{"compound": "hydrogenated a-SiC containing 42 atom % H (Si40C44H60 supercell)", "system": "reaction Si-H + H2S → Si-SH + H2 of one molecule with one Si-H bond, at one 1.49 Å bond picked for a low product, with the attacked Si bonded to 1 H and 3 C, and the leaving H to 1 Si", "method": "r²SCAN+rVV10", "remark": "this method missed its lab check on reaction energies; the glass is a bond-switching model", "ΔG_rxn (25 °C, gas-phase byproduct, each gas at 1 bar) [eV]": -0.68, "ΔG_rxn (400 °C, gas-phase byproduct, each gas at 1 bar) [eV]": -0.56, "ΔG_rxn (900 °C, gas-phase byproduct, each gas at 1 bar) [eV]": -0.46}